Simulation summary

DFT-PBEsol gives WSnO₅ in Amm2 (biaxial ε∥ = +2%, (010) plane) (remark: doubtful) a largest O–ligand distance in the first coordination shell of 2.101 Å. DFT-PBEsol predicts that ZnMg₆S₇ in R3̄m (uniaxial [0001] strain of +2%, laterally clamped) has an average nearest-neighbor distance ⟨dNN⟩ of 2.590 Å, a shortest Zn–neighbor distance in the first coordination shell of 2.548 Å and a largest Zn–ligand distance in the first coordination shell of 2.548 Å.